Simulation summary

[DD-RSH-CAM] cubic cadmium telluride, Ru substitutional on Cd (RuCd) (remark: spin-orbit coupling matters here, and is left out; less sure for a partly filled d or f shell; a charge may not be stable): charge-state transition level (2+/+) referenced to the VBM = 0.04 eV, charge-state transition level (2+/+) under the CBM = 1.92 eV, charge-state transition level (+/0) referenced to the VBM = 0.24 eV, charge-state transition level (+/0) under the CBM = 1.72 eV